Calculated properties

1. TaWMo$_5$ (No. 107), Ti$_{\mathrm{Mo}}$ center (site 1 of 5), sublattice concentration 1/25: r2SCAN density of states within about 0.4 eV of the Fermi level 0.479 states/eV per atom
2. PtPd4Se8 (R-3m): HSE06 density of states within about 0.4 eV of the Fermi level 0.225 states/eV per atom
3. Pd13Tl9 (P-3m1), neutral Pd vacancy (site 1 of 4), 44-atom cell: PBEsol density of states within about 0.4 eV of the Fermi level 0.374 states/eV per atom
4. YbBi$_2$O$_4$I (No. 123), N$_{\mathrm{O}}$ center, sublattice concentration 1/16: HSE06 density of states within about 0.4 eV of the Fermi level 0.376 states/eV per atom
5. θ-TaN (No. 187), Cl$_{\mathrm{N}}$ center, sublattice concentration 1/18: r2SCAN density of states within about 0.4 eV of the Fermi level 0.145 states/eV per atom
6. MnAl3 (I4/mmm): HISS density of states within about 0.4 eV of the Fermi level 0.329 states/eV per atom, spin polarisation near the Fermi level -3.97 %, largest spin moment on one atom 3.773 μB
7. Hf$_3$TiIn (No. 63), Ta$_{\mathrm{Hf}}$ center (site 2 of 3), 3.33% Ta-doped: PBEsol density of states within about 0.4 eV of the Fermi level 0.999 states/eV per atom
8. Sb$_3$Se$_4$, sheet: PBEsol (remark: doubtful) density of states within about 0.4 eV of the Fermi level 0.372 states/eV per atom